DFT results

compound; space group; experimental value; method; remark; result
tetragonal LaNiRuSi2; I-4m2; -; DFT (r2SCAN); -; bulk modulus 124 GPa
monoclinic AgBeF5K; C2/c; -; DFT (r2SCAN); -; "largest altermagnetic splitting 0.18 eV; mean altermagnetic splitting 0.046 eV; lead of the best altermagnetic order over the best other 0.1 meV per magnetic atom"
tetragonal FeSb2Ti5; I4/mcm; -; DFT (r2SCAN); -; "largest atomic moment 2.29 μB; magnetisation 0.21 T; size of the spin polarisation at Fermi level 17 %"
hexagonal AsLiY; P63/mmc; -; DFT (PBE); -; net moment 0.0 μB per atom
trigonal Ca2Si6Th; P-3m1; -; DFT (r2SCAN); -; volume 22 Å³ per atom
monoclinic NaO3V; C2/m; NaO3V (β, metamunirite, Pnma): density = 2.877 g/cm³ (synthetic, specific gravity); DFT (r2SCAN); -; "density 2.65 g/cm³; cohesive energy 5.32 eV/atom"
NiPd3; Pm-3m; -; DFT (r2SCAN); -; "density 11.20 g/cm³; energy above competing phases 51 meV/atom; cohesive energy 4.21 eV/atom; states at Fermi level 1.29 per eV per atom"
rhombohedral ErNaSe2; R-3m; -; hybrid DFT (HSE06); 4f levels left out; theoretical band gap 2.6 eV
Sc3CoC4; Immm; -; DFT (r2SCAN); -; energy of formation -0.5 eV per atom
monoclinic Br6Li2NaSc; C2; -; DFT (r2SCAN); -; electronic permittivity by r2SCAN 3.26
rhombohedral Al3La2Os9Y4; R-3m; -; DFT (r2SCAN); -; "largest atomic moment 0.57 μB; magnetisation 0.15 T; size of the spin polarisation at Fermi level 30 %; lead of parallel spins over the best other order 3 meV per magnetic atom"
triclinic LaMoO4; P-1; -; DFT (r2SCAN); -; "density 6.04 g/cm³; energy above competing phases 62 meV/atom; cohesive energy 6.34 eV/atom"
monoclinic F3O3PTh; Cc; -; DFT (r2SCAN); -; volume 18 Å³ per atom
cubic CdCsF3; Pm-3m; density = 5.639 g/cm³ (perovskite (cubic), 298 K, X-ray); HSEsol; -; "theoretical least direct gap 6.70 eV; density 5.74 g/cm³; energy above competing phases -16 meV/atom"
CrO(OH); Pnma; Cr2O3(H2O) (phase not stated): formation enthalpy = -358 kcal/mol (298 K); r²SCAN+U; -; energy of formation -1.9 eV per atom
orthorhombic PtSeSn; Pmn21; -; DFT (PBE); -; net moment 0.0 μB per atom